PBEsol run on Nb2Co5Ni (Cmmm) finished: energy of mixing from NbCo3 and NbNi3 in the I4/mmm structure = 16.19 meV/atom, Poisson's ratio (Hill average) = 0.309, longitudinal speed of sound in a polycrystal = 6.236 km/s, transverse speed of sound in a polycrystal = 3.281 km/s, elastic Debye temperature = 480.0 K